Co₂(AsO₄)(OH) (space group Pnnm) / r2SCAN+U shifted to the HSE06 gap / E_onset (direct absorption, α = 1/μm) 4.25 eV / calculated absorption onset relative to the band gap 0.73 eV / E_onset (direct absorption, α = 10/μm) 5.13 eV / direct-transition absorption coefficient α(589 nm) 0.00 per μm / theoretical maximum power conversion efficiency of a 0.5 μm thick solar cell from direct absorption 0.0 %
CaY₂F₈ (space group P4/mmm) / r2SCAN shifted to the HSE06 gap / E_onset (direct absorption, α = 1/μm) 10.05 eV / calculated absorption onset relative to the band gap 0.82 eV / E_onset (direct absorption, α = 10/μm) 10.50 eV / direct-transition absorption coefficient α(589 nm) 0.00 per μm / theoretical maximum power conversion efficiency of a 0.5 μm thick solar cell from direct absorption 0.0 %
RbGdP₂S₆ (space group P1̄) / r2SCAN+rVV10 shifted to the HSE06 gap / E_onset (direct absorption, α = 1/μm) 3.60 eV / calculated absorption onset relative to the band gap 0.21 eV / E_onset (direct absorption, α = 10/μm) 4.33 eV / direct-transition absorption coefficient α(589 nm) 0.00 per μm / theoretical maximum power conversion efficiency of a 0.5 μm thick solar cell from direct absorption 0.8 %
CaMgTi2O6 (space group C2/c) / r2SCAN shifted to the HSE06 gap / E_onset (direct absorption, α = 1/μm) 5.47 eV / calculated absorption onset relative to the band gap 0.06 eV / E_onset (direct absorption, α = 10/μm) 5.54 eV / direct-transition absorption coefficient α(589 nm) 0.00 per μm / theoretical maximum power conversion efficiency of a 0.5 μm thick solar cell from direct absorption 0.0 %
Li4InOsO6 (space group C2) / r2SCAN shifted to the HSE06 gap / E_onset (direct absorption, α = 1/μm) 2.85 eV / calculated absorption onset relative to the band gap 0.09 eV / E_onset (direct absorption, α = 10/μm) 3.07 eV / direct-transition absorption coefficient α(589 nm) 0.00 per μm / theoretical maximum power conversion efficiency of a 0.5 μm thick solar cell from direct absorption 6.1 %
C12H4F6 (space group C2/c) / r2SCAN+rVV10 shifted to the HSE06 gap / E_onset (direct absorption, α = 1/μm) 4.86 eV / calculated absorption onset relative to the band gap 0.04 eV / E_onset (direct absorption, α = 10/μm) 4.86 eV / direct-transition absorption coefficient α(589 nm) 0.00 per μm / theoretical maximum power conversion efficiency of a 0.5 μm thick solar cell from direct absorption 0.0 %
Ba₄PbF₁₀ (space group I4/mmm) / r2SCAN shifted to the HSE06 gap+SOC / E_onset (direct absorption, α = 1/μm) 6.29 eV / calculated absorption onset relative to the band gap 0.97 eV / E_onset (direct absorption, α = 10/μm) 6.29 eV / direct-transition absorption coefficient α(589 nm) 0.00 per μm / theoretical maximum power conversion efficiency of a 0.5 μm thick solar cell from direct absorption 0.0 %
KCuAl₂Cl₈ (space group R3̄) / r2SCAN+rVV10 shifted to the HSE06 gap / E_onset (direct absorption, α = 1/μm) 5.74 eV / calculated absorption onset relative to the band gap 1.29 eV / E_onset (direct absorption, α = 10/μm) 6.09 eV / direct-transition absorption coefficient α(589 nm) 0.00 per μm / theoretical maximum power conversion efficiency of a 0.5 μm thick solar cell from direct absorption 0.0 %
Rb₂CuAuF₈ (space group Immm) / r2SCAN shifted to the HSE06 gap / E_onset (direct absorption, α = 1/μm) 3.34 eV / calculated absorption onset relative to the band gap 0.10 eV / E_onset (direct absorption, α = 10/μm) 3.51 eV / direct-transition absorption coefficient α(589 nm) 0.00 per μm / theoretical maximum power conversion efficiency of a 0.5 μm thick solar cell from direct absorption 1.9 %
ilmenite CdTiO₃ / r2SCAN shifted to the HSE06 gap / E_onset (direct absorption, α = 1/μm) 4.76 eV / calculated absorption onset relative to the band gap 0.10 eV / E_onset (direct absorption, α = 10/μm) 5.01 eV / direct-transition absorption coefficient α(589 nm) 0.00 per μm / theoretical maximum power conversion efficiency of a 0.5 μm thick solar cell from direct absorption 0.0 %
RbSbClF₃ (space group P1̄) / r2SCAN shifted to the HSE06 gap / E_onset (direct absorption, α = 1/μm) 5.56 eV / calculated absorption onset relative to the band gap 0.30 eV / E_onset (direct absorption, α = 10/μm) 5.63 eV / direct-transition absorption coefficient α(589 nm) 0.00 per μm / theoretical maximum power conversion efficiency of a 0.5 μm thick solar cell from direct absorption 0.0 %
MgZnPdF₆ (space group P3̄1c) / r2SCAN shifted to the HSE06 gap / E_onset (direct absorption, α = 1/μm) 4.31 eV / calculated absorption onset relative to the band gap 0.01 eV / E_onset (direct absorption, α = 10/μm) 4.33 eV / direct-transition absorption coefficient α(589 nm) 0.00 per μm / theoretical maximum power conversion efficiency of a 0.5 μm thick solar cell from direct absorption 0.0 %